Compound	Space group	Case	Functional	Remark	Result
BaSnO2S	P4/mmm	at 2 GPa	DFT-PBEsol	doubtful	density of states within about 0.2 eV of the Fermi level 0.091 states/eV per atom
ordered Ga0.5Al0.5P0.75As0.25	Cm	uniaxial [001] strain of +1.5%, laterally clamped	DFT-PBE	-	hole mass (harmonic mean over directions) 0.284 m_e; energy relative to the unstrained cell 1.987 meV/atom; uniaxial stress, positive in tension 2.060 GPa
Cs2Sb2Ni2O7	P-3m1	-	PBE+U	-	magnetic moment 0.00 μB per atom
ordered W0.5Mo0.5Al5	P312	+1% biaxial strain parallel to (10-10)	EAM (force field)	-	volume 17.2 Å³ per atom